Compound, Space group, System, Method, Remark, Result
PdPt6Ti, P4/mmm, ε_biax = -2% in the (001) plane, DFT (PBEsol), -, DOS near EF (about ±0.2 eV) 0.882 states/eV per atom; average in-plane stress (σxx + σyy)/2 (tensile > 0) -7.487 GPa
Ge2W, I4/mmm, "biaxially strained by +2% in the (001) plane, cell otherwise fixed", DFT (LDA), -, DOS near EF (about ±0.2 eV) 0.279 states/eV per atom; mean Fermi velocity ⟨vF⟩ 4.352 10⁵ m/s; ΔE vs. the undeformed cell 17.00 meV per atom; average in-plane stress (σxx + σyy)/2 (tensile > 0) 9.001 GPa
beta′-AlNi2Ti, -, -, AM05+SOC, -, DOS near EF (about ±0.2 eV) 0.856 states/eV per atom
PdSnTe4, C2/m, in the unit cell of PdSnSe4, DFT (LDA), -, DOS near EF (about ±0.2 eV) 0.486 states/eV per atom
InTiAl2Sb4, I-4, -, DFT (PBEsol), doubtful, DOS near EF (about ±0.2 eV) 0.441 states/eV per atom
Heusler AlCu2Ti, -, -, DFT (r2SCAN), -, DOS near EF (about ±0.2 eV) 0.394 states/eV per atom; mean Fermi velocity ⟨vF⟩ 5.388 10⁵ m/s
NbS3TeTi, P3m1, -, MS-B86bl, -, DOS near EF (about ±0.2 eV) 0.666 states/eV per atom
GeNbNi, P4/nmm, -, WC, -, DOS near EF (about ±0.2 eV) 0.848 states/eV per atom
Al6YZr, P-6m2, -, HISS+SOC, -, DOS near EF (about ±0.2 eV) 0.149 states/eV per atom
Pd7In, I4/mmm, +3% uniaxial strain along [100], hybrid DFT (HSE06), -, DOS near EF (about ±0.2 eV) 0.737 states/eV per atom; ΔE vs. the undeformed cell 0.546 meV per atom; applied uniaxial stress (σ > 0 for tension) 0.518 GPa
AuBi, Cmcm, -, hybrid DFT (HSE06), -, DOS near EF (about ±0.2 eV) 0.369 states/eV per atom; mean Fermi velocity ⟨vF⟩ 9.468 10⁵ m/s
SnV2, I4/mmm, ε_biax = +2% in the (100) plane, DFT (r2SCAN), -, DOS near EF (about ±0.2 eV) 0.612 states/eV per atom; mean Fermi velocity ⟨vF⟩ 3.466 10⁵ m/s; ΔE vs. the undeformed cell 8.845 meV per atom; average in-plane stress (σxx + σyy)/2 (tensile > 0) 4.575 GPa
Al2Cu, C2/m, -, DFT (PBEsol), -, DOS near EF (about ±0.2 eV) 0.306 states/eV per atom; directionally averaged bare plasma frequency 8.305 eV; direction-averaged ρλ 8.178 10⁻¹⁶ Ω m²
Ba5Ga, P4/mmm, -, HISS, -, DOS near EF (about ±0.2 eV) 1.204 states/eV per atom
S3Ti2, R-3m, -, SCAN, -, DOS near EF (about ±0.2 eV) 0.429 states/eV per atom
Al2Au2MgNiZr3, Amm2, -, DFT (r2SCAN), -, DOS near EF (about ±0.2 eV) 0.565 states/eV per atom
Zr2CS MAX phase, P63/mmc, +3% biaxial strain in the (10-10) plane, AM05, -, DOS near EF (about ±0.2 eV) 0.211 states/eV per atom
In2S, C2/m, -, DFT (PBEsol), -, DOS near EF (about ±0.2 eV) 0.221 states/eV per atom
Mo4CuPt3, Amm2, -, HSE03+SOC, -, DOS near EF (about ±0.2 eV) 0.489 states/eV per atom
Cu3Hf2Rh, P4mm, -, DFT (PBEsol), -, DOS near EF (about ±0.2 eV) 0.508 states/eV per atom
LaNi2P2, I4/mmm, -, v2-sregTM, -, DOS near EF (about ±0.2 eV) 0.415 states/eV per atom
Ca2Ga2In, Immm, -, rVV10, -, DOS near EF (about ±0.2 eV) 0.636 states/eV per atom
HfCdZn, P4/nmm, -, vdW-DF-cx, -, DOS near EF (about ±0.2 eV) 0.489 states/eV per atom
WCdInF6, P312, -, LAK, "doubtful: a missing or small moment may come from starting with too little spin, or none", DOS near EF (about ±0.2 eV) 1.183 states/eV per atom
AgBiCl6K, C2, -, DFT (LDA), "doubtful: the average over energy may be far from the value at the Fermi level itself, and can even change the other way", DOS near EF (about ±0.2 eV) 0.572 states/eV per atom
Ni2PbTi, Fm-3m, in the unit cell of TiNi2Sn, DFT (PBEsol), -, DOS near EF (about ±0.2 eV) 0.612 states/eV per atom; mean Fermi velocity ⟨vF⟩ 3.264 10⁵ m/s; largest local spin magnetic moment μ_spin 0.000 μB
CdCuSi, F-43m, -, hybrid DFT (HSE06), -, DOS near EF (about ±0.2 eV) 0.289 states/eV per atom; mean Fermi velocity ⟨vF⟩ 11.66 10⁵ m/s
β-Sn, I41/amd, under uniaxial strain of -1.5% in the [110] direction, HISS+SOC, -, DOS near EF (about ±0.2 eV) 0.398 states/eV per atom; mean Fermi velocity ⟨vF⟩ 14.46 10⁵ m/s
CrPt2, Immm, -, DFT (LDA), not the ground state; doubtful, DOS near EF (about ±0.2 eV) 0.883 states/eV per atom; mean Fermi velocity ⟨vF⟩ 3.606 10⁵ m/s
SnTe3, P4/mmm, -, vdW-DF3-opt1, doubtful, DOS near EF (about ±0.2 eV) 0.518 states/eV per atom; mean Fermi velocity ⟨vF⟩ 9.236 10⁵ m/s
PtSrZn, P63/mmc, -, SCAN, doubtful, DOS near EF (about ±0.2 eV) 0.359 states/eV per atom
eta-Hf3N2, R-3m, -, r2SCAN+SOC, -, DOS near EF (about ±0.2 eV) 0.253 states/eV per atom